{"compound": "Zn migration along the Ti-terminated Ir(111)/TiN(111) coincidence interface", "system": "commensurate 16:13 interface supercell, rotated 13.9°, TiN strained 0.8%/0.8%", "method": "RPBE", "remark": "the same calculation in r2SCAN missed its lab check; an idealized interface; metastable, as the host can rebuild around the defect", "diffusion barrier of the Zn_IrV_Ir pair along [-101] [eV]": 2.33, "diffusion barrier of the Zn_IrV_Ir pair along [1-21] [eV]": 2.33}